Within r2SCAN+rVV10, SrPtAl (P4/nmm) is found to have an energy of formation of -0.92 eV per atom. Within r2SCAN meta-GGA, cubic Rb2Pb2O3 (I213) is found to have a net moment of 0.00 μB per atom. Within DFT (PBEsol), triclinic Ga2SiO5 (P-1) is found to have a volume of 10.1 Å³ per atom. KTa3SnSb4 (P6/mmm) was studied in r2SCAN+rVV10, where its density equals 7.64 g/cm³, its energy above competing phases equals 55 meV/atom, its cohesive energy equals 4.74 eV/atom and its states at Fermi level equals 0.23 per eV per atom. Within r2SCAN meta-GGA, a cubic NaNi2Ga(100) slab (Fm-3m) is found to have a work function of 2.47 eV. Within r2SCAN meta-GGA, HfO2: the (−111) surface of monoclinic HfO2 with 1 Cl, 1 O and 3 H added, structure 59a411 is found to have an energy from the start of -5.39 eV. Within r2SCAN meta-GGA, monoclinic LiGe2N3 (Cc) is found to have a net moment of 0.00 μB per atom. orthorhombic Li2Si2O5 (Pbcn) was studied in r2SCAN meta-GGA, where its energy above competing phases equals 2 meV/atom. Within DFT (PBE), cubic CuZnAs (F-43m) is found to have an energy of formation of 0.01 eV per atom. Within r2SCAN meta-GGA, tetragonal K4Pt2B (I4/mmm) is found to have an energy of formation of -0.19 eV per atom. the NV defect (q = −1) in 3C-SiC with one C atom in a back position and strain components of −1.7%, −0.3% and 0% was studied in PBE spin-spin tensor, where its zero-field splitting D equals 2161 MHz and its rhombic splitting E equals 456 MHz. the +1.5% strained F-Si(O)(O)-S-Si-OH dimer was studied in Quantum ESPRESSO (PBE, equivalent core), where its Si 2p shift of the right atom equals 1.37 eV. orthorhombic BaBiO2I (Cmcm) was studied in HSE06 hybrid DFT, where its calculated least direct gap equals 4.23 eV. Within r2SCAN meta-GGA, hexagonal BaMgGa2C6 (P6mm) is found to have a density of 4.29 g/cm³, an energy above competing phases of 51 meV/atom, a cohesive energy of 5.65 eV/atom and a states at Fermi level of 0.22 per eV per atom. Within r2SCAN meta-GGA, Nb2CAs MAX phase (P63/mmc) is found to have a density of 7.88 g/cm³, an energy above competing phases of -6 meV/atom, a cohesive energy of 6.59 eV/atom and a states at Fermi level of 0.33 per eV per atom. Measurements on it find a density of 8.025 g/cm³ (theoretical density from lattice parameters). Within r2SCAN meta-GGA, cubic Rb2BeSiO4 (F-43m) is found to have a hole self-trapping energy of 0.54 eV and a depth of the self-trapped hole's level of 1.44 eV. rhombohedral Hf4Hg4C3 (R-3m) was studied in r2SCAN meta-GGA, where its density equals 13.79 g/cm³, its energy above competing phases equals 15 meV/atom, its cohesive energy equals 5.22 eV/atom and its states at Fermi level equals 0.32 per eV per atom. Within r2SCAN meta-GGA, orthorhombic Nb2AlGeSb2 (Amm2) is found to have a volume of 21.2 Å³ per atom. Within r2SCAN meta-GGA, O3-NaScO2 is found to have a density of 3.56 g/cm³, an energy above competing phases of -195 meV/atom and a cohesive energy of 5.81 eV/atom. orthorhombic RbSnCl3 (Pnma) was studied in r2SCAN+rVV10, where its hole self-trapping energy equals 1.17 eV and its depth of the self-trapped hole's level equals 2.64 eV. BaPd2Ge2 (I4/mmm) was studied in r2SCAN meta-GGA, where its energy of formation equals -0.69 eV per atom. Within r2SCAN meta-GGA, hexagonal Ir3In3B (P-62m) is found to have a density of 13.17 g/cm³, an energy above competing phases of -16 meV/atom, a cohesive energy of 5.27 eV/atom and a states at Fermi level of 0.27 per eV per atom. Within r2SCAN+rVV10, monoclinic RbHS (P21/m) is found to have a volume of 25.6 Å³ per atom. rhombohedral Ca2PbZr3N4 (R-3m) was studied in a learned potential, on slabs that it relaxed and DFT didn't, where its mean surface energy of the equilibrium shape, from slabs that a learned potential relaxed and DFT didn't equals 1.13 J/m², its share of the equilibrium shape on its main form of face, from slabs that a learned potential relaxed and DFT didn't equals 90 %, its flatness of the equilibrium shape, from slabs that a learned potential relaxed and DFT didn't equals 1.01, its elongation of the equilibrium shape, from slabs that a learned potential relaxed and DFT didn't equals 1 and its sphericity of the equilibrium shape, from slabs that a learned potential relaxed and DFT didn't equals 0.83. Within VASP (PBEsol), CuScO2:Mg ([Mg] = 10^20.2 cm⁻³, growth temperature 1100 °C, anion share 0.7, Cu share 0.5) is found to have an acceptor level of 0.256 eV. Within r2SCAN meta-GGA, a tetragonal Sr3Zr2O7(100) slab (I4/mmm) is found to have a surface energy of 1.06 J/m². Within r2SCAN meta-GGA, rhombohedral SrIrBe2 (R-3m) is found to have a net moment of 0.00 μB per atom. Within DFT (PBE), cubic BaPt (Fm-3m) is found to have a net moment of 0.00 μB per atom. an orthorhombic Pt3In8(010) slab (Cmmm) was studied in DFT (PBE), where its work function equals 3.67 eV. Mg3Zr (Fm-3m) (ion: H, by: interstitial, directions: 3) was studied in a learned potential (on structures that it relaxed and DFT didn't), where its migration barrier for interstitial H in all three directions, by a learned potential equals 0.08 eV. Within r2SCAN meta-GGA, CsBi2F7 (C2/c) is found to have an energy of formation of -2.71 eV per atom. tetragonal PbIF (P4/nmm) was studied in DD-r2SCANH with spin-orbit coupling, where its calculated band gap equals 2.75 eV.